First-principles data

crystal	space group	theory	remark	energy of mixing from GeSc2Te4 and SnSc2Te4 in the I-4m2 structure [meV/atom]
SnGeSc₄Te₈	No. 21	HSE06 hybrid DFT	doubtful: it includes the strain energy of another functional's geometry	-1.281